compound & system & method & remark & result \\
\hline
amorphous ZnSnO₃ network & reaction Zn-O + HCl → Zn-Cl + H-O of one molecule with one Zn-O bond, at one 2.1 Å bond picked as typical, with the attacked Zn bonded to 6 O, and the leaving O to 3 Zn and 1 Sn at angles of 89°, 107° and 148° to the bond & r2SCAN+rVV10 & this method missed its lab check on reaction energies; a learned potential made the glass; other bonds change too; the search is unsure in glasses with a metal; the molecule falls apart with no barrier; the energy may include a settling of the glass & free energy of reaction (each gas at 1 bar, 25 °C) 1.44 eV; free energy of reaction (each gas at 1 bar, 400 °C) 2.09 eV; free energy of reaction (each gas at 1 bar, 900 °C) 2.95 eV \\
amorphous Ta3N5 & reaction Ta-N + HBr → Ta-Br + H-N of one molecule with one Ta-N bond, at one 2 Å bond picked for a low transition state, with the attacked Ta bonded to 5 N, and the leaving N to 3 Ta at angles of 113° and 137° to the bond & r2SCAN+rVV10 & this method missed its lab check on reaction energies; a learned potential made the glass; other bonds change too; the search is unsure in glasses with a metal; the molecule splits at another bond first; the attacked bond doesn't fully break & free energy of reaction (each gas at 1 bar, 25 °C) 0.98 eV; free energy of reaction (each gas at 1 bar, 400 °C) 1.62 eV; free energy of reaction (each gas at 1 bar, 900 °C) 2.45 eV \\
porous organosilica glass (SiCOH) with Me/Si = 2/3 (simulation cell: Si₂₇C₁₈O₄₅H₅₄) & reaction Si-CH3 + H2S → Si-SH + CH4 of one molecule with one Si-CH3 bond, at one 1.84 Å bond picked for a low transition state, with the attacked Si bonded to 3 O and 1 C, and the leaving C to 3 H and 1 Si at angles of 111°, 111° and 112° to the bond & r2SCAN+rVV10 & this method missed its lab check on reaction energies; the glass is a bond-switching model & free energy of reaction (each gas at 1 bar, with the by-product removed to the gas, 25 °C) -0.53 eV; free energy of reaction (each gas at 1 bar, with the by-product removed to the gas, 400 °C) -0.46 eV; free energy of reaction (each gas at 1 bar, with the by-product removed to the gas, 900 °C) -0.36 eV \\
Si₃₂P₄O₇₄ supercell representing PSG with Si/P = 8 & reaction P-O + CH3OH → P-OCH3 + H-O of one molecule with one P-O bond, at one 1.58 Å bond picked as typical, with the attacked P bonded to 4 O, and the leaving O to 2 P at an angle of 132° to the bond & r2SCAN+rVV10 & this method missed its lab check on reaction energies; the glass is a bond-switching model & free energy of reaction (each gas at 1 bar, 25 °C) 0.51 eV; free energy of reaction (each gas at 1 bar, 400 °C) 1.24 eV; free energy of reaction (each gas at 1 bar, 900 °C) 2.17 eV \\
B/P co-doped amorphous silica (3 B and 2 P per 14 Si, Si₂₈B₆P₄O₇₅ supercell) & reaction B-O + H2S → B-SH + H-O of one molecule with one B-O bond, at one 1.37 Å bond picked for a low transition state, with the attacked B bonded to 3 O, and the leaving O to 1 B and 1 Si at an angle of 127° to the bond & r2SCAN+rVV10 & this method missed its lab check on reaction energies; the glass is a bond-switching model & free energy of reaction (each gas at 1 bar, 25 °C) 0.96 eV; free energy of reaction (each gas at 1 bar, 400 °C) 1.56 eV; free energy of reaction (each gas at 1 bar, 900 °C) 2.32 eV \\
amorphous LaAlO₃ network & reaction Al-O + NH3 → Al-NH2 + H-O of one molecule with one Al-O bond, at one 1.78 Å bond picked for a low transition state and for a low product, with the attacked Al bonded to 4 O, and the leaving O to 3 Al and 1 La at angles of 91°, 92° and 175° to the bond & r2SCAN+rVV10 & this method missed its lab check on reaction energies; a learned potential made the glass; other bonds change too; the search is unsure in glasses with a metal & free energy of reaction (each gas at 1 bar, 25 °C) 0.48 eV; free energy of reaction (each gas at 1 bar, 400 °C) 1.14 eV; free energy of reaction (each gas at 1 bar, 900 °C) 1.98 eV \\